Simulation summary

- amorphous Si3N4 with 4.3 NH2 and 4.3 NH per nm², reaction WF6 → WF5* + F* at a full inhibitor layer of acetic acid (bound by AcOH + NH2* → C2H3O2* + NH3; 4.3 per nm²), 1.16 nm² cell, gas at 10 Pa: transition-state theory on HSE06-D3(BJ)//r2SCAN+rVV10 (remark: not checked against measurements; its edge-sharing tetrahedra may be unusually reactive; one patch of a glass that a learned potential made; the slab has a lower form; with estimated vibrations) Arrhenius parameter E<sub>a</sub> for the rate constant from the adsorbed state at 400 °C 0.40 eV, log10 of the first-order rate constant for reaction of the adsorbed species, in s⁻¹, at 400 °C 8.9, log10 of the rate constant of the reverse reaction in s⁻¹ at 400 °C 7.1, log10 of the forward rate per site in s⁻¹ at 400 °C, ignoring the reverse reaction 0.1
- bare W(110) surface, reaction HfCl4 → HfCl3* + Cl* at a full inhibitor layer of ethanethiol (bound by EtSH → C2H5S* + ½ H2; 6.1 per nm²), less one molecule per cell,, 1.48 nm² cell, gas at 10 Pa: transition-state theory on r2SCAN+rVV10 (remark: not checked against measurements; from a constrained structure, not a true saddle; the top may be a constrained point on the way into the layer; with estimated vibrations) Arrhenius parameter E<sub>a</sub> for the rate constant from the adsorbed state at 250 °C 0.32 eV, log₁₀ of the Arrhenius prefactor for the surface reaction starting from the adsorbed state, in s⁻¹, at 250 °C 12.1, log10 of the first-order rate constant for reaction of the adsorbed species, in s⁻¹, at 250 °C 9.1, log10 of the rate constant of the reverse reaction in s⁻¹ at 250 °C -0.3, log10 of the forward rate per site in s⁻¹ at 250 °C, ignoring the reverse reaction 0.8
- pristine TiN(100), reaction MoF6 → MoF5* + F* at a full inhibitor layer of aniline (bound by aniline → C6H6N* + ½ H2; 4.5 per nm²), less one molecule per cell,, 1.78 nm² cell, gas at 10 Pa: transition-state theory on optB88-vdW//r2SCAN+rVV10 (remark: not checked against measurements; from a constrained structure, not a true saddle; the adsorbed precursor is ionized, so this holds only at about one per cell; the rate leaves out the wait in a deeper state, so may be far too fast; the top may be a constrained point on the way into the layer; with estimated vibrations) Arrhenius parameter E<sub>a</sub> for the rate constant from the adsorbed state at 400 °C 0.11 eV, log10 of the first-order rate constant for reaction of the adsorbed species, in s⁻¹, at 400 °C 11.3
- bare Cu(111) surface, reaction Hf(NEtMe)4 → C12H31HfN4* + H* (by C-H scission; Hf(NEtMe)4 = tetrakis(ethylmethylamido)hafnium) at a full inhibitor layer of acetic acid (bound by AcOH → C2H3O2* + ½ H2; 6.7 per nm²), less one molecule per cell,, 1.48 nm² cell, gas at 10 Pa: transition-state theory on optB88-vdW//r2SCAN+rVV10 (remark: not checked against measurements; an unconfirmed saddle; the inhibitors move aside, over an unknown barrier; with estimated vibrations) Arrhenius parameter E<sub>a</sub> for the rate constant from the adsorbed state at 250 °C 1.34 eV, log10 of the first-order rate constant for reaction of the adsorbed species, in s⁻¹, at 250 °C -0.5, base-10 logarithm of the reactive sticking coefficient, 250 °C -12.6
- amorphous Al<sub>2</sub>O<sub>3</sub> with 7.2×10¹⁴ OH/cm², reaction [C2H5O]* + MoF6 → F* + [C2H5O]MoF5 at a full inhibitor layer of ethanol (bound by EtOH + OH* → C2H5O* + H2O; 5.4 per nm²), 1.11 nm² cell, gas at 10 Pa: transition-state theory on r2SCAN+rVV10 (remark: not checked against measurements; a higher saddle may lie on the way; from a constrained structure, not a true saddle; one patch of a glass that a learned potential made; the slab has a lower form; with estimated vibrations) Arrhenius parameter E<sub>a</sub> for the rate constant from the adsorbed state at 400 °C 0.31 eV, log₁₀ of the Arrhenius prefactor for the surface reaction starting from the adsorbed state, in s⁻¹, at 400 °C 13.2, log10 of the first-order rate constant for reaction of the adsorbed species, in s⁻¹, at 400 °C 10.9, log10 of the rate constant of the reverse reaction in s⁻¹ at 400 °C 4.1, base-10 logarithm of the reactive sticking coefficient, 400 °C -2.4
- amorphous HfO2 with 6.7 OH per nm², reaction [C4H4N]* + HfCp(NMe2)3 → NMe2* + [C4H4N]Hf(C5H5)(NMe2)2 (HfCp(NMe2)3 = (cyclopentadienyl)tris(dimethylamido)hafnium) at a full inhibitor layer of pyrrole (bound by pyrrole + OH* → C4H4N* + H2O; 3.3 per nm²), less one molecule per cell,, 1.19 nm² cell, gas at 10 Pa: transition-state theory on HSE06-D3(BJ)//r2SCAN+rVV10 (remark: not checked against measurements; from a constrained structure, not a true saddle; one patch of a glass that a learned potential made; with estimated vibrations) Arrhenius parameter E<sub>a</sub> for the rate constant from the adsorbed state at 250 °C 1.36 eV, log10 of the first-order rate constant for reaction of the adsorbed species, in s⁻¹, at 250 °C -2.7, log10 of the rate constant of the reverse reaction in s⁻¹ at 250 °C 1.3, base-10 logarithm of the reactive sticking coefficient, 250 °C -7.5
- amorphous SiO2 with 4.1 OH per nm², reaction O-H* + InMe3 → O-InMe2* + CH4 (InMe3 = trimethylindium) at a full inhibitor layer of (dimethylamino)trimethylsilane (bound by SiMe3(NMe2) + H* → SiC3H9* + C2H7N; 2.8 per nm²), less one molecule per cell,, 1.45 nm² cell, gas at 10 Pa: transition-state theory on r2SCAN+rVV10 (remark: not checked against measurements; one patch of a glass that a learned potential made; the slab has a lower form; with estimated vibrations) Arrhenius parameter E<sub>a</sub> for the rate constant from the adsorbed state at 250 °C 0.65 eV, log₁₀ of the Arrhenius prefactor for the surface reaction starting from the adsorbed state, in s⁻¹, at 250 °C 13.2, log10 of the first-order rate constant for reaction of the adsorbed species, in s⁻¹, at 250 °C 6.9, log10 of the rate constant of the reverse reaction in s⁻¹ at 250 °C -5.8, Arrhenius activation energy of the gaseous product's desorption step, 250 °C 0.11 eV, log10 of the frequency factor for desorption of the gaseous product in s⁻¹ at 250 °C 13.2
- bare Mo(110), reaction Mo(cht)(CO)3 → Mo(cht)(CO)2* + CO* (Mo(cht)(CO)3 = tricarbonyl(cycloheptatriene)molybdenum), 1.12 nm² cell, gas at 10 Pa: transition-state theory on optB88-vdW//r2SCAN+rVV10 (remark: r2SCAN+rVV10 missed its lab check on sticking probabilities; a higher saddle may lie on the way; the adsorbed molecule has a nearly broken bond) Arrhenius parameter E<sub>a</sub> for the rate constant from the adsorbed state at 250 °C 0.41 eV, log10 of the first-order rate constant for reaction of the adsorbed species, in s⁻¹, at 250 °C 8.5, log10 of the forward rate per site in s⁻¹ at 250 °C, ignoring the reverse reaction 4.1
- bare Ru(0001) surface, reaction Ru(EtCp)(dmpd) → C14H19Ru* + H* (by C-H scission; Ru(EtCp)(dmpd) = (2,4-dimethylpentadienyl)(ethylcyclopentadienyl)ruthenium) at a full inhibitor layer of butanethiol (bound by BuSH → C4H9S* + ½ H2; 5.7 per nm²), less one molecule per cell,, 1.57 nm² cell, gas at 10 Pa: transition-state theory on r2SCAN+rVV10 (remark: not checked against measurements; a higher saddle may lie on the way; with estimated vibrations) Arrhenius parameter E<sub>a</sub> for the rate constant from the adsorbed state at 250 °C 2.19 eV, log₁₀ of the Arrhenius prefactor for the surface reaction starting from the adsorbed state, in s⁻¹, at 250 °C 14.0, log10 of the first-order rate constant for reaction of the adsorbed species, in s⁻¹, at 250 °C -7.2, log10 of the rate constant of the reverse reaction in s⁻¹ at 250 °C 9.4, base-10 logarithm of the reactive sticking coefficient, 250 °C -21.1
- bare Pt(111), reaction MoOF4 → MoF4* + O*, 1.07 nm² cell, gas at 10 Pa: transition-state theory on optB88-vdW//r2SCAN+rVV10 (remark: r2SCAN+rVV10 missed its lab check on sticking probabilities; its electronic state is in doubt; with estimated vibrations) Arrhenius parameter E<sub>a</sub> for the rate constant from the adsorbed state at 250 °C 1.42 eV, log10 of the first-order rate constant for reaction of the adsorbed species, in s⁻¹, at 250 °C -1.6, log10 of the rate constant of the reverse reaction in s⁻¹ at 250 °C 5.9, log10 of the forward rate per site in s⁻¹ at 250 °C, ignoring the reverse reaction -9.2
- hydroxylated m-ZrO<sub>2</sub>(-111) slab carrying 4.5 bridging OH per nm², reaction [C4H10O3P]H* + Hf(NMe2)4 → [C4H10O3P]Hf(NMe2)3* + HNMe2 (Hf(NMe2)4 = tetrakis(dimethylamido)hafnium) at a full inhibitor layer of butylphosphonic acid (bound by BuPO3H2 + OH* → PC4H10O3* + H2O; 4.5 per nm²), 1.33 nm² cell, gas at 10 Pa: transition-state theory on optB88-vdW//r2SCAN+rVV10 (remark: not checked against measurements; an unconfirmed saddle; the reference layer relaxed to a lower form; with estimated vibrations) Arrhenius parameter E<sub>a</sub> for the rate constant from the adsorbed state at 250 °C 0.45 eV, log10 of the first-order rate constant for reaction of the adsorbed species, in s⁻¹, at 250 °C 5.5, base-10 logarithm of the reactive sticking coefficient, 250 °C -5.0
- bare Co(0001) surface, reaction Ru(tmm)(CO)3 → C7H5O3Ru* + H* (by C-H scission; Ru(tmm)(CO)3 = tricarbonyl(trimethylenemethane)ruthenium) at a full inhibitor layer of acetylacetone (enol) (bound by Hacac → C5H7O2* + ½ H2; 2.7 per nm²), less one molecule per cell,, 1.47 nm² cell, gas at 10 Pa: transition-state theory on rev-vdW-DF2//r2SCAN+rVV10 (remark: not checked against measurements; an unconfirmed saddle; the inhibitors move aside, over an unknown barrier; with estimated vibrations) Arrhenius parameter E<sub>a</sub> for the rate constant from the adsorbed state at 250 °C 0.70 eV, log10 of the first-order rate constant for reaction of the adsorbed species, in s⁻¹, at 250 °C 6.1, base-10 logarithm of the reactive sticking coefficient, 250 °C 0.0